Computed values

compound  space group  case  functional  computed VBM–CBM gap [eV]  measured
BaSrIn4O8  Pm  -  HISS+SOC  4.62  -
GaZnBaSi₂  No. 119  -  DFT-PBEsol  0.00  -
PbSn3S4  Cmmm  -  LDA (VWN)  0.00  -
chalcopyrite-type zinc silicon phosphide  -  (100)-plane biaxial strain: +1%  MGGAC  2.03  unstrained ZnSiP2 (chalcopyrite, I-42d): band gap 2.1 eV
SnAlSrH  No. 156  -  DSH  0.98  -
zinc titanium nitride  No. 122  +3.38% shear, axes [001] and [100]  DFT-HSE06  2.74  -
Al₅Cu  No. 189  -  DFT-HSE06  0.00  -
TiHf₂S₃  No. 190  -  rev-vdW-DF2  0.00  -